According to RPBE on rescaled r2SCAN geometries, a free-standing 1.14 nm thick (001) film of tetragonal TaP (space group No. 109) (asymmetric slab of 8 atomic layers, Ta-terminated top surface) (remark: functionals differ widely on its moments) has a largest atomic magnetic moment of 0.49 μB, a lowest atomic magnetic moment (negative if opposed to the largest) of -0.02 μB and a net sum of the atomic magnetic moments (per 8-atom cell) of 0.49 μB.

At the r2SCAN level, a free-standing 0.78 nm diameter [100] nanowire of cubic CoSi (space group No. 198) (wire stoichiometry Co10Si10, 20 atoms in the 1D unit cell) (remark: magnetic here, unlike the bulk, perhaps spuriously; functionals differ widely on its moments) shows a largest atomic magnetic moment of 1.23 μB, a lowest atomic magnetic moment (negative if opposed to the largest) of -0.06 μB and a net sum of the atomic magnetic moments (per 20-atom cell) of 6.06 μB.

At the r2SCAN level, a free-standing 0.8 nm diameter [110] nanowire of cubic AlRu (space group No. 221) (wire stoichiometry Al8Ru8, 16 atoms in the 1D unit cell) (remark: magnetic here, unlike the bulk, perhaps spuriously) shows a largest atomic magnetic moment of 1.49 μB, a lowest atomic magnetic moment (negative if opposed to the largest) of -0.04 μB and a net sum of the atomic magnetic moments (per 16-atom cell) of 7.02 μB.

At the PBEsol level, cleavage through a sheet of Ni on Co sites in the (0001) plane of hexagonal Co (space group No. 194) (Γ_Ni = 4.78 nm⁻² (1 per 4 primitive 2D cells), cell charge q = 0, cleaved between atomic planes spaced by 1.98 Å) shows a largest atomic magnetic moment (at a rigid opening of 0.25 Å) of 1.72 μB, a largest atomic magnetic moment (at a rigid opening of 0.45 Å) of 1.74 μB, a largest atomic magnetic moment (at a rigid opening of 0.53 Å) of 1.75 μB, a largest atomic magnetic moment (at a rigid opening of 0.65 Å) of 1.76 μB, a largest atomic magnetic moment (at a rigid opening of 0.9 Å) of 1.77 μB and a largest atomic magnetic moment (at a rigid opening of 1.4 Å) of 1.78 μB.

At the RPBE on rescaled r2SCAN geometries level, a free-standing 1.1 nm thick (100) film of Mo (space group Im-3m) (7 atomic layers, with 10.1 F atoms/nm² adsorbed in an ordered layer on the top face) shows a largest atomic magnetic moment of 0.00 μB.

At the PBEsol on rescaled r2SCAN geometries level, a free-standing 1.01 nm thick (0001) film of hexagonal TaN (space group No. 187) (7-layer slab, Ta-terminated on both sides) (remark: functionals differ widely on its moments) shows a largest atomic magnetic moment of 0.00 μB.